First-principles data

[OFR2] LuHf2In5 [Cmmm, No. 65]: density of states within about 0.4 eV of the Fermi level = 0.604 states/eV per atom
[DFT-PBEsol] Zr4GaPN2 [P-6m2, No. 187], neutral P-site vacancy, cell size N_atoms = 32: density of states within about 0.4 eV of the Fermi level = 0.353 states/eV per atom
[DFT-HSE06] Mo5CuAl2 [P-4m2, No. 115], neutral Al-site vacancy, cell size N_atoms = 32: density of states within about 0.4 eV of the Fermi level = 0.451 states/eV per atom
[r2SCAN+SOC] In4Ga2As3Sb3 [Pm, No. 6]: density of states within about 0.4 eV of the Fermi level = 0.046 states/eV per atom
[DFT-r2SCAN] Zr2TaSe6, neutral Ta-site vacancy in a sheet, cell size N_atoms = 36: density of states within about 0.4 eV of the Fermi level = 0.219 states/eV per atom
[DFT-PBEsol] MnPd3Ga2 [P4/mmm], neutral Ga-on-Mn antisite, 24-atom cell: density of states within about 0.4 eV of the Fermi level = 0.462 states/eV per atom, spin polarisation near the Fermi level = -13.44 %, net spin moment of the cell = 12.63 μB, largest spin moment on one atom = 3.958 μB
[AM05] Ca2Pd4AlGe3 [P-4m2, No. 115]: density of states within about 0.4 eV of the Fermi level = 0.515 states/eV per atom
[mBEEF] USi3 [Pm-3m, No. 221]: density of states within about 0.4 eV of the Fermi level = 0.735 states/eV per atom
[DFT-HSE06] MgScPtCu [F-43m, No. 216], neutral Pt antisite on the Mg site, cell size N_atoms = 32: density of states within about 0.4 eV of the Fermi level = 0.450 states/eV per atom
[DFT-r2SCAN] 6H-BaRuO3 [P63/mmc, No. 194], Cl-for-O substitution (site 1 of 2), 1 out of 18: density of states within about 0.4 eV of the Fermi level = 0.672 states/eV per atom
[vdW-DF-cx] Y3CoAl3Si2 [P31m, No. 157], neutral Si-site vacancy, cell size N_atoms = 27: density of states within about 0.4 eV of the Fermi level = 0.442 states/eV per atom
[DFT-PBEsol] ScAg3Zn8 [P3m1, No. 156]: density of states within about 0.4 eV of the Fermi level = 0.355 states/eV per atom
[HSE03+SOC] V5P3 [P63/mcm, No. 193], Te-for-P substitution, 1 out of 12: density of states within about 0.4 eV of the Fermi level = 0.655 states/eV per atom
[r2SCAN+rVV10] cubic perovskite SrFeO3 [Pm-3m], Ba substituting for Sr, 1 in 7: density of states within about 0.4 eV of the Fermi level = 0.161 states/eV per atom, spin polarisation near the Fermi level = 16.06 %, net spin moment of the cell = 27.55 μB, largest spin moment on one atom = 3.357 μB
[rev-vdW-DF2] PtAs [P-3m1, No. 164], neutral As-site vacancy, cell size N_atoms = 36: density of states within about 0.4 eV of the Fermi level = 0.417 states/eV per atom
[TM] Mg4Rh2Ag3 [P-3m1, No. 164], neutral Mg antisite on the Rh site, cell size N_atoms = 36: density of states within about 0.4 eV of the Fermi level = 0.340 states/eV per atom
[DFT-HSE06] Au3In4Bi3 [P3m1, No. 156], Cu-for-Au substitution (next to 3 Au and 4 In), 1 out of 9: density of states within about 0.4 eV of the Fermi level = 0.357 states/eV per atom
[HISS] Ba2MgAl3Ge4 [C222], Cd substituting for Al (5-fold site), 1 in 9: density of states within about 0.4 eV of the Fermi level = 0.215 states/eV per atom
[vdW-DF3-opt1] RuAl5 [I4/mcm, No. 140]: density of states within about 0.4 eV of the Fermi level = 0.452 states/eV per atom
[HSEsol+SOC] Sc6AsP2Sb3 [C2/m, No. 12]: density of states within about 0.4 eV of the Fermi level = 0.151 states/eV per atom, energy of mixing from Sc2AsSb and Sc2PSb in the R-3m structure = 1.711 meV/atom
[DFT-PBEsol] Ti8In2C3N3 [P-3m1, No. 164], Al-for-In substitution, 25% Al-doped: density of states within about 0.4 eV of the Fermi level = 0.336 states/eV per atom
[optB88-vdW] BaSnZnSb2 [Cc], neutral Sn-on-Zn antisite, 30-atom cell: density of states within about 0.4 eV of the Fermi level = 0.251 states/eV per atom
[DFT-r2SCAN] LaNiO3 [R-3c, No. 167], vanadium-for-Ni substitution, 12.5% V-doped (remark: doubtful): density of states within about 0.4 eV of the Fermi level = 0.108 states/eV per atom
[DFT-HSE06] Ni2In3 [P-3m1, No. 164], Nb-for-Ni substitution, 1 out of 12: density of states within about 0.4 eV of the Fermi level = 0.308 states/eV per atom
[r2SCAN+SOC] LaIrRhAs2 [Cmme, No. 67]: density of states within about 0.4 eV of the Fermi level = 0.574 states/eV per atom
[LDA (VWN)] Hf2Ta2AlC3 [P63/mmc, No. 194], Zr-for-Hf substitution, 25% Zr-doped: density of states within about 0.4 eV of the Fermi level = 0.260 states/eV per atom
[r2SCAN+SOC] Sc3MoN4 [P2/c, No. 13], B-for-N substitution (next to 1 Mo and 5 Sc), 1 out of 16: density of states within about 0.4 eV of the Fermi level = 0.209 states/eV per atom
[DFT-PBEsol] Zr2TiNb3N6 [P3m1, No. 156], S-for-N substitution (site 3 of 6), 1 out of 24: density of states within about 0.4 eV of the Fermi level = 0.355 states/eV per atom
[OFR2] Ge4Si5C3 [P3m1, No. 156]: density of states within about 0.4 eV of the Fermi level = 0.162 states/eV per atom
[LAK] CsCl-type RuSi [Pm-3m], As substituting for Ru, 1 in 16: density of states within about 0.4 eV of the Fermi level = 0.207 states/eV per atom
[DFT-r2SCAN] A15 Cr3Ge, Ag-for-Cr substitution, 1 out of 24: density of states within about 0.4 eV of the Fermi level = 0.784 states/eV per atom
[rMS-RPBEl] Ca2MgCu3Sn4 [C222, No. 21], Ni-for-Cu substitution (8-fold site), 1 out of 9: density of states within about 0.4 eV of the Fermi level = 0.370 states/eV per atom